First-principles data

r2SCAN with a full core hole gives an O atom (of a hydroxyl; neighbours Ga at 1.91 Å (which has 4 O), Zn at 2.01 Å (4 O), In at 2.41 Å (6 O); H at 0.996 Å; 1.0 Å from the defect) at interstitial H (charge +1; as a hydroxyl; nearest metals Zn at 2.4 Å, Ga at 2.5 Å, Ga at 2.5 Å, In at 2.6 Å and In at 3.0 Å) in underdense amorphous InGaZnO$_4$ of density 5.53 g/cm³ (1 eV broadening, energy scale calibrated to ZnO's measured peak) (remark: such values missed their lab check; a learned potential made the glass) an onset of the O K-edge absorption (where the cross-section reaches 0.25 Mb) of 534.05 eV, a centroid of the O K-edge absorption (over 528 to 548 eV) of 539.74 eV, a peak energy of the O K-edge absorption (1st of 3 peaks) of 535.4 eV, a peak energy of the O K-edge absorption (2nd of 3 peaks) of 538.4 eV and a peak energy of the O K-edge absorption (3rd of 3 peaks) of 540.9 eV.